| Formula | Space group | Method | Remark | Result |
|---|---|---|---|---|
| orthorhombic La4CaAs5 | Immm | r²SCAN+rVV10 | - | interband ε2 (0.5 eV) 19; interband ε2 (0.75 eV) 5.7; interband ε2 (1 eV) 6.5; interband ε2 (1.25 eV) 7.4; interband ε2 (1.5 eV) 7.6; interband ε2 (2 eV) 5.8 |
| TaSe4 | P4/mcc | DFT-r2SCAN | - | bulk modulus 55 GPa |
| AuTa2S4 | Imm2 | DFT-r2SCAN | - | colour CIELAB (L*) 60; colour CIELAB (a*) 7; colour CIELAB (b*) -1; colour CIELAB (C*) 7 |
| orthorhombic Ti3Si4 | Cmcm | DFT-r2SCAN | metallic, and in good metals electrons carry most of the heat | bulk over shear modulus 1.67; longitudinal sound speed 7.84 km/s; transverse sound speed 4.52 km/s; mean sound speed 5.02 km/s; Debye temperature 611 K; minimum lattice thermal conductivity 1.6 W/(m K) |